Simulation summary

At the r²SCAN level, Cu2Mg7O9 (P-1, no. 2) shows a bulk modulus B0 of 162 GPa.
At the r²SCAN+U level, A-site-ordered perovskite Cu3EuMn4O12 shows an ε2^inter(0.5 eV) of 4.3, an ε2^inter(0.75 eV) of 1.7, an ε2^inter(1 eV) of 1.1, an ε2^inter(1.25 eV) of 1.3, an ε2^inter(1.5 eV) of 2.5 and an ε2^inter(2 eV) of 3.7.
According to r²SCAN+rVV10, Bi2MgNa2Sr (Pmc21, no. 26) has a K/μ of 1.94, a longitudinal speed of sound of 3.06 km/s, a transverse sound velocity of 1.69 km/s, an average elastic wave velocity vm of 1.88 km/s, a θ_Debye of 179 K and a κL,min of 0.37 W m⁻¹ K⁻¹.
At the r²SCAN+U level, FeMnO5Y (Pbam, no. 55) shows a net magnetic moment μ of 0.25 μ_B/atom.
According to r²SCAN, Ga3Mg3Pt (C2/m, no. 12) has a bandwidth of hyperbolic dispersion of 0.00 eV and an average interband ε₂ between 800 and 2500 nm of 47.
In experiments on Ga0.75Al0.25N (alloy, amorphous), the optical gap is 4.1 eV (film, from transmission cutoff near 300 nm, UV-visible transmission). According to GW (G0W0@r²SCAN), ordered Ga0.75Al0.25N (P-43m, no. 215) has a calculated energy gap of 4.02 eV.
According to r²SCAN + SOC, BaCCl2N2Yb (Cm, no. 8) has a magnitude of the valence-band spin splitting of 14 meV and a conduction-band spin splitting of 0.00 meV.
According to r²SCAN, LaMg2 (P6/mmm, no. 191) has a ρλ figure of merit along the worst transport axis of 24.1 ×10⁻¹⁶ Ω m².
According to r²SCAN + SOC, orthorhombic BaCl2 (Pnma) has a magnitude of the valence-band spin splitting of 0.00 meV, a spin-splitting coefficient αVB of 0.00 eV Å, a conduction-band spin splitting of 0.00 meV and a conduction band spin splitting parameter αc of 0.00 eV Å.
At the r²SCAN+U level, FeLaMnO6Sr (Cm, no. 8) shows a cell volume per atom of 11.6 Å³/atom.
At the r²SCAN level, Ge3Zr5 (P63/mcm, no. 193) shows a free-carrier plasma energy without interband screening of 2.81 eV, a minimum unscreened plasma energy over polarizations of 2.38 eV, an energy of the lowest-lying plasmon of 17.80 eV, an αs (opaque sample) of 48 %, a luminous transmittance of a 10 nm thick film of 24 % and a bandwidth of hyperbolic dispersion of 0.00 eV.
At the r²SCAN shifted to the HSE06 gap level, Sr3Cu3(PO4)4 (C2/c) shows a refractive index at 589 nm for light polarized at 48° to a of 1.68, a n (E ∥ b, λ = 589 nm) of 1.68 and a n (λ = 589 nm, E at 20° to c) of 1.73.